Computed values

Q: What does r²SCAN give for Zr5AgSb3 in P63/mcm, hexagonal?
A: The formation energy from the elements is -0.71 eV atom⁻¹.